Y₁₃Co₆ (Im-3, #204) by r2SCAN -> net magnetic moment 0.12 μB per atom
Ca₂TiF₆ (P-3m1, #164) by r2SCAN -> net magnetic moment 0.00 μB per atom